According to r²SCAN, the (110) face of VFe2AlB4 [Pmmm, orthorhombic] has a surface energy σ of 2.39 J m-2.
According to HSE06, Cu2SiSe3 [Cc, monoclinic] has a calculated direct band gap of 1.46 eV.
At the r2SCAN+rVV10 level, AgHg2AlTe4 [I-42m] shows a modulus of rigidity (G) of 15 GPa and a Young's modulus of 40 GPa.
At the r2SCAN+rVV10 level, LaSbS3 [P21/c] shows a largest principal value of the r2SCAN BTE lattice thermal conductivity tensor at 300 K of 1.14 W m⁻¹ K⁻¹.
At the phonons alone in PBEsol, with the spins held in order, at 300 K level, Co3Ni [P63/mmc, hexagonal] shows a phonon-limited electron MFP at 300 K of 65.2 nm and an electron-phonon resistivity ρe-ph at T = 300 K of 2.22 μΩ-cm.
At the r²SCAN level, Ti4CN3 [Pm-3m, cubic] shows a formation enthalpy of -1.73 eV per atom.
According to HSE06, of the electrons alone, at long wavelengths, Ba8In8O19 [Cm, monoclinic] has a double refraction of 0.047 and an index of refraction (n) of 2.022.
According to Boltzmann equation in r2SCAN, SmZnPO [R-3m, rhombohedral] has an off-diagonal fraction κOD/κL at 300 K (BTE, r2SCAN) of 1.59 %, a r2SCAN Boltzmann-transport lattice thermal conductivity anisotropy (highest/lowest direction) at 300 K of 1.84, a smallest principal value of the lattice thermal conductivity tensor at 300 K from the Boltzmann transport equation with r²SCAN of 5.81 W m⁻¹ K⁻¹, an average frequency-normalised phonon linewidth at 300 K (Boltzmann transport, r2SCAN) of 1.78 %, a BTE-calculated mean phonon thermal conductivity κph at 300 K using the r²SCAN functional of 9.08 W m⁻¹ K⁻¹ and a r²SCAN κl,avg at T = 300 K and grain size d = 20 nm of 2.8 W m⁻¹ K⁻¹.
At the HSE06 level, Mg2VO3 [P-3m1, trigonal] shows a calculated direct band gap of 3.52 eV.
At the Meep, on r2SCAN+U with the gap of HSE06 level, Ruddlesden–Popper Sr3V2O7 shows a 193 nm extinction ratio as a wire-grid polarizer of 36.4 dB and a wire-grid polarizer transmittance at 193 nm of 29 %.
According to HSE06, La3GaTe6 [Cmc21, orthorhombic] has a calculated bandgap of 1.53 eV.
According to r²SCAN, Os2Ge3 [Pbcn, orthorhombic] has a modulus of rigidity (G) of 112 GPa and a Young's modulus of 286 GPa.